tetragonal MgIrZn(110) surface (I4mm), 17.8 Å film | DFT (r2SCAN) | surface energy 1.60 J/m²
CaV2O6 (C2/m), Se substituting for O (site 1 of 3), 1 in 36 | DFT-LDA (remark: doubtful: it includes the strain energy of another functional's geometry) | substitution energy 3.65 eV
monoclinic Cu$_2$GaBSeS$_3$ (Cc) | DFT (PBEsol) | formation energy -0.41 eV per atom
monoclinic Pt$_5$PdCu$_6$ (P2/m), Al$_\text{Pt}$ defect (next to 8 Cu and 4 Pt), 1 in 10 | GAM (remark: doubtful: it includes the strain energy of another functional's geometry) | substitution energy -1.58 eV
Ca2AuCuP2 (P-6m2), neutral P vacancy (next to 3 Cu), 24-atom cell | r2SCAN+SOC | density of states within about 0.4 eV of the Fermi level 0.282 states/eV per atom
tetragonal NbNi$_{14}$Zn (P4/mmm), neutral H$_\text{i}$ defect, 32-atom cell | DFT (r2SCAN) | density of states within about 0.4 eV of the Fermi level 0.931 states/eV per atom | spin polarisation near the Fermi level -66.01 % | net spin moment of the cell 13.14 μB | largest spin moment on one atom 0.997 μB
In$_3$GaTe$_4$, ultrathin sheet | DFT (r2SCAN) (remark: doubtful) | ionization potential 5.64 eV
tetragonal TiCoCu (P4/nmm), Zn$_\text{Cu}$ defect, 1 in 8 | SevenNet-0 (machine-learned potential) | substitution energy -0.25 eV